{"compound": "ZrMo2C", "space_group": "P63/mmc", "method": "r2SCAN", "electronic DOS in a window of about ±0.2 eV centered on the Fermi energy [states/eV per atom]": 0.695}
{"compound": "L12 TiAl3", "space_group": "Pm-3m", "system": "+1% biaxial strain in the (001) plane", "method": "LDA", "electronic DOS in a window of about ±0.2 eV centered on the Fermi energy [states/eV per atom]": 0.607, "avg. Fermi velocity v_F [10⁵ m/s]": 5.104}
{"compound": "MgNi2In", "space_group": "P4/mmm", "method": "TPSS", "electronic DOS in a window of about ±0.2 eV centered on the Fermi energy [states/eV per atom]": 0.593, "avg. Fermi velocity v_F [10⁵ m/s]": 4.934, "E − E(Fm-3m) [meV per atom]": 18.03}
{"compound": "Sr2Al3Zn", "space_group": "R-3m", "method": "LDA", "electronic DOS in a window of about ±0.2 eV centered on the Fermi energy [states/eV per atom]": 0.571}
{"compound": "B4N2AsP", "space_group": "Pm", "method": "mTASK", "electronic DOS in a window of about ±0.2 eV centered on the Fermi energy [states/eV per atom]": 0.009}
{"compound": "Fe4Al3", "space_group": "I4/mmm", "system": "+1.5% uniaxial strain along [001]", "method": "v2-sregTM", "electronic DOS in a window of about ±0.2 eV centered on the Fermi energy [states/eV per atom]": 0.472, "near-E_F spin polarization [%]": -1.59, "maximum local spin moment [μ_B]": 2.406}
{"compound": "TiAgAl2", "space_group": "P-6m2", "method": "PBEsol", "electronic DOS in a window of about ±0.2 eV centered on the Fermi energy [states/eV per atom]": 0.461, "avg. Fermi velocity v_F [10⁵ m/s]": 3.931, "shear modulus (VRH average) [GPa]": 64.68, "E_Hill [GPa]": 163.4, "C11 [GPa]": 186.4, "C12 [GPa]": 74.68}
{"compound": "Ca2Cu2AsSb", "space_group": "P-6m2", "system": "(10-10)-plane biaxial strain: +2.4%, cell clamped out of plane", "method": "PBEsol", "electronic DOS in a window of about ±0.2 eV centered on the Fermi energy [states/eV per atom]": 0.177, "strain energy E_s [meV per atom]": 10.28, "mean in-plane normal stress in the tension-positive convention [GPa]": 3.096}